Calculated properties

1. B at the Σ7 symmetric tilt grain boundary with [0001] tilt axis and (21$\bar{3}$0) boundary plane in hcp Ru, Ru substitutional site, 1.6 Å off the boundary plane, 1 solute/0.61 nm²: DFT-r2SCAN (remark: this method missed its lab check) segregation energy from an interstitial site in bulk Ru (negative if bound) -0.62 eV